First-principles data

Crystal  Case  Functional  Remark  k_B T² d ln k/dT for the reaction from the adsorbed state at 250 °C [eV]  log10 of the rate constant from the adsorbed state in s⁻¹ at 250 °C  log10 of the backward rate constant (s⁻¹) at 250 °C  Arrhenius activation energy of the gaseous product's desorption step, 250 °C [eV]  Common logarithm of k_des in s⁻¹ for the volatile product at 250 °C  log10 of the fraction of impinging molecules that react at 250 °C
SiOCH model surface of methylated a-SiO₂ (2.8 Si-CH₃/nm², 1.4 OH/nm²)  reaction C4H12NSi* + NH3 → C4H14N2Si + H* at a full inhibitor layer of bis(dimethylamino)dimethylsilane (bound by SiMe2(NMe2)2 + H* → SiC4H12N* + C2H7N; 0.7 per nm²), 1.45 nm² slab cell, gas phase at 10 Pa  transition-state theory on optB88-vdW//r2SCAN+rVV10  r2SCAN+rVV10 missed its lab check on layers' densities and losses; one patch of a glass that a learned potential made; the slab may have a lower form  1.48  -4.7  3.4  0.99  9.0  -15.8